Computed values

Q: What does r²SCAN give for Sr7Sc2Hf4V2As2O17 in I4/mmm?
A: The atomic volume is 15 A^3/atom.

Task: estimate the r²SCAN+rVV10 result for Co3Bi intermetallic in P-3, No. 147.
Answer: formation energy 0.1 eV atom⁻¹

Q: What does r²SCAN give for copper hafnium oxide (Cu3HfO5) in C2, No. 5?
A: The net magnetization is 0.0 μB/atom.

Task: estimate the HSE result for Na2Si in Fd-3m.
Answer: computed energy gap 0.0 eV

Task: estimate the r²SCAN+U result for zirconium vanadium oxide (ZrV2O6) in C2/m, No. 12.
Answer: atomic volume 11 A^3/atom

Task: estimate the r²SCAN+rVV10 result for AlWO5 in P4/nmm.
Answer: atomic volume 13 A^3/atom

Task: estimate the r²SCAN+U+rVV10 result for lead titanium oxide (PbTiO2) in P2/c, No. 13.
Answer: ρ 7.70 g cm⁻³, energy relative to competing phases 49 meV/atom and total DOS at the Fermi energy 0.15 per eV per atom

Q: What does r²SCAN give for Ba5 C2 F2 in I4/mmm, No. 139?
A: The atomic volume is 38 A^3/atom.

Q: What does r²SCAN give for strontium cadmium aluminum fluoride (SrCdAlF7) in Pccn, No. 56?
A: The net magnetization is 0.0 μB/atom.

Task: estimate the HSE result for lithium copper beryllium sulfide (Li3CuBeS3) in Cm, No. 8.
Answer: computed energy gap 3.4 eV

Q: What does r²SCAN give for the (11-20) surface of Bi3Th4PaO15 in R3m?
A: The specific surface energy is 0.8 J/m2.

Q: What does r²SCAN+rVV10 give for barium yttrium nitride (Ba3YN3) in Cmc21, No. 36?
A: The atomic volume is 23 A^3/atom.

Q: What does r²SCAN give for gallium molybdenum oxide (GaMo3O6) in C2/m, No. 12?
A: The formation energy is -1.9 eV atom⁻¹.

Task: estimate the optB86b-vdW result for rhombohedral BiAlO3 in R3c, No. 161.
Answer: ρ 8.46 g cm⁻³ and energy relative to competing phases 17 meV/atom
As measured, it has a density of 8.201 g/cm³ (perovskite, from unit-cell volume).

Q: What does LDA give for Ti5Cu in Fd-3m?
A: The atomic volume is 15 A^3/atom.

Task: estimate the r²SCANh result for ZrRuO4 in I41md.
Answer: computed energy gap 1.1 eV

Task: estimate the r²SCAN result for tungsten molybdenum nitride (WMo2N6) in R32, No. 155.
Answer: modulus of rigidity 225 GPa and E-modulus 559 GPa

Q: What does r²SCAN give for Cr1 Na1 P2 S6 in P21/c, No. 14?
A: The bulk modulus B0 is 17 GPa.

Q: What does r²SCAN+rVV10 give for titanium selenide (Ti3Se7) in P-1, No. 2?
A: The ρ is 5.22 g cm⁻³, the energy relative to competing phases is 102 meV/atom, the cohesive energy (E_coh) is 4.44 eV atom⁻¹ and the total DOS at the Fermi energy is 0.46 per eV per atom.

Q: What does r²SCAN give for the (10-11) surface of HfN in R-3m?
A: The specific surface energy is 2.2 J/m2.

Q: What does r²SCAN+U+rVV10 give for cobalt hafnium tin oxide (CoHfSnO6) in P-1, No. 2?
A: The formation energy is -2.2 eV atom⁻¹.

Q: What does r²SCAN+U give for manganese hafnium oxide (MnHfO3) in P63cm, No. 185 (remark: the magnetic order is undecided)?
A: The maximum local magnetic moment is 4.07 μB, the saturation magnetic polarisation Js is 0.32 T and the energetic preference for ferromagnetism over the lowest-lying alternative ordering is -68 meV per magnetic atom.

Task: estimate the r²SCAN result for TaRhZn in P4/nmm.
Answer: atomic volume 15 A^3/atom

Task: estimate the r²SCAN result for LiMn2Pt2Ga in Pmmm.
Answer: ρ 11.15 g cm⁻³, energy relative to competing phases 148 meV/atom, cohesive energy (E_coh) 4.23 eV atom⁻¹ and total DOS at the Fermi energy 0.36 per eV per atom

Q: What does r²SCAN give for CaAu5 intermetallic in F-43m, No. 216?
A: The ρ is 14.38 g cm⁻³, the cohesive energy (E_coh) is 3.64 eV atom⁻¹ and the total DOS at the Fermi energy is 0.248 per eV per atom.

Task: estimate the r²SCAN+rVV10 result for Sb3 Sc1 Te6 in C2/m, No. 12.
Answer: formation energy -0.4 eV atom⁻¹

Task: estimate the r²SCAN+rVV10 result for SiO2 in Cmc21.
Answer: ρ 2.08 g cm⁻³, energy relative to competing phases 30 meV/atom and cohesive energy (E_coh) 6.53 eV atom⁻¹
In the lab, SiO2 (hexagonal) shows a density of 2650 kg/m³, or 2.65 g/cm³ (298 K). In the lab, SiO2 (phase not stated) shows a cohesive energy of 6.41 eV per atom.

Q: What does r²SCAN+rVV10 give for AuSiNS in I4/mmm?
A: The ρ is 8.00 g cm⁻³, the energy relative to competing phases is 368 meV/atom, the cohesive energy (E_coh) is 4.51 eV atom⁻¹ and the total DOS at the Fermi energy is 0.15 per eV per atom.

Task: estimate the r²SCAN result for yttrium molybdenum iron silicide (Y4MoFe7Si8) in C2, No. 5.
Answer: atomic volume 16 A^3/atom

Q: What does LDA+U give for AgNiFeSnO5 in Pmn21?
A: The spin-spiral rotation angle per unit length (generalized Bloch theorem) is 296 ° per nm.

Q: What does r²SCAN give for copper cobalt selenide (Cu4Co5Se8) in P4/mmm, No. 123?
A: The formation energy is -0.2 eV atom⁻¹.

Task: estimate the r²SCAN result for Mg2ZrCr intermetallic in P21/m, No. 11.
Answer: net magnetization 0.0 μB/atom